[HSE] monoclinic zirconium dioxide, C_O–Hf_Zr pair, charge +3, spin 1/2, on the O site with 3 Zr at a mean 2.09 Å, about C1 symmetry, nucleus: C with 2 O at 1.38 to 1.39 Å, 2 Zr at 2.33 to 2.64 Å and 1 Hf at 2.46 Å, part of the defect and with the most spin: ¹³C hyperfine A-tensor eigenvalue closest to zero = 31.7 MHz, A(¹³C) principal value (second largest in magnitude) = 34.0 MHz, largest-magnitude principal component of the carbon-13 HFC tensor = 203 MHz, core polarisation term of the ¹³C isotropic HFCC = -62.8 MHz
[HSE] diamond (carbon), B_C–C_i pair, charge 0, spin 1/2, about Cs symmetry, nucleus: C with 2 C at 1.25 to 1.35 Å and 1 B at 1.54 Å, part of the defect and with the most spin: ¹³C hyperfine A-tensor eigenvalue closest to zero = 12.9 MHz, A(¹³C) principal value (second largest in magnitude) = 22.7 MHz, largest-magnitude principal component of the carbon-13 HFC tensor = 253 MHz, core polarisation term of the ¹³C isotropic HFCC = -96.4 MHz
[HSE] 4H-silicon carbide (space group P63mc), Mg_Si–P_Si pair, 4H polytype, charge 0, spin 1/2, on the quasi-cubic site of Si and the quasi-cubic site of Si, about C1 symmetry, nucleus: C with 4 Si at 1.88 to 1.90 Å, 2.87 Å from the atom with the most spin: ¹³C hyperfine A-tensor eigenvalue closest to zero = 9.50 MHz, A(¹³C) principal value (second largest in magnitude) = 9.63 MHz, largest-magnitude principal component of the carbon-13 HFC tensor = 28.6 MHz, core polarisation term of the ¹³C isotropic HFCC = -6.74 MHz
[HSE] HZO (space group Pc), C_O–C_O pair, polar orthorhombic phase, Hf and Zr in alternate (001) planes, charge -1, spin 1/2, on the O site with 2 Hf and 2 Zr at a mean 2.19 Å and the O site with 2 Hf and 2 Zr at a mean 2.19 Å, about C1 symmetry, nucleus: C with 1 C at 1.46 Å, 2 Zr at 2.19 to 2.21 Å and 2 Hf at 2.33 to 2.56 Å, part of the defect and with the most spin (remark: this charge is never the stable one): ¹³C hyperfine A-tensor eigenvalue closest to zero = -9.48 MHz, A(¹³C) principal value (second largest in magnitude) = -9.93 MHz, largest-magnitude principal component of the carbon-13 HFC tensor = 99.1 MHz, core polarisation term of the ¹³C isotropic HFCC = -41.2 MHz
[HSE] w-aluminum nitride, C_N–Li_Al pair, charge -2, spin 1/2, about C3v symmetry, nucleus: C with 3 Al at 1.89 Å and 1 Li at 2.21 Å, part of the defect and with the most spin: ¹³C hyperfine A-tensor eigenvalue closest to zero = -16.4 MHz, A(¹³C) principal value (second largest in magnitude) = -16.4 MHz, largest-magnitude principal component of the carbon-13 HFC tensor = 164 MHz, core polarisation term of the ¹³C isotropic HFCC = -67.3 MHz
[HSE] alpha-aluminum oxide (space group R-3c), C_Al–Si_Al pair, charge -1, spin 1/2, about C1 symmetry, nucleus: C with 2 O at 1.41 to 1.43 Å and 1 Si at 1.79 Å, part of the defect and with the most spin: ¹³C hyperfine A-tensor eigenvalue closest to zero = 371 MHz, A(¹³C) principal value (second largest in magnitude) = 374 MHz, largest-magnitude principal component of the carbon-13 HFC tensor = 604 MHz, core polarisation term of the ¹³C isotropic HFCC = -81.5 MHz